Simulation summary

| crystal | space group | case | method | remark | log₁₀ c$_{v}$ for 50% H trapping at 100 °C (c$_{v}$ in vacancies per host atom) | log₁₀ c$_{v}$ for 50% H trapping at 400 °C (c$_{v}$ in vacancies per host atom) | log₁₀ c$_{v}$ for 50% H trapping at 800 °C (c$_{v}$ in vacancies per host atom) |
|---|---|---|---|---|---|---|---|
| NbB2 | P6/mmm | H trapped at a vacancy of B | RPBE on rescaled r2SCAN geometries | not checked against measurements; the real crystal is probably full of vacancies, unlike this ideal one | -21.2 | -12.1 | -7.9 |